An In atom (bonded to 5 O at 2.05 to 2.28 Å) in amorphous In-Zn mixed oxide with a molar In-to-Zn ratio of 2:1 (quenched structure 5, no defects) was studied in r2SCAN meta-GGA (remark: such values missed their lab check, which had only other elements; a learned potential made the glass), where its quadrupole coupling C_Q of ¹¹⁵In equals -253 MHz and its field-gradient asymmetry η equals 0.14.